Ti<sub>3</sub>PtO [Pm-3m, #221]; DFT-PBEsol; lowest optical phonon frequency at Γ (imaginary shown as negative): 115.9 cm^-1
GaAlNBi [P3m1]; DFT-r2SCAN; theoretical density: 6.586 g cm⁻³; mean nearest-neighbor separation: 2.131 angstrom; a: 3.207 angstrom; unit-cell parameter c: 9.052 angstrom; average Bi-site bond length (4 nearest neighbors): 3.099 angstrom
Ta<sub>2</sub>W<sub>3</sub> [R-3m, #166]; DFT-r2SCAN; mean atomic volume: 16.6 Å³/atom
sulphur trioxide [P-42<sub>1</sub>c, #114]; rev-vdW-DF2; median of the energy distribution of optical transitions: 9.984 eV